Computed values

Crystal  Space group  Theory  Remark  Formation energy [eV/atom]  measured
Ti2TaVSi4  Pmmm, no. 47  DFT (PBEsol)  -  -0.5  -
CoPtSi2Ge2  R-3m, no. 166  DFT (PBE)  doubtful: it includes the strain energy of another functional's geometry  -0.3  -
CrSi2  Fm-3m, no. 225  PET-OMat-S (machine-learned potential)  -  0.2  CrSi2 (P6222): formation enthalpy -23.1 kcal/mol (298 K)
ZnSiBi2  P3m1, no. 156  DFT (PBEsol)  -  0.4  -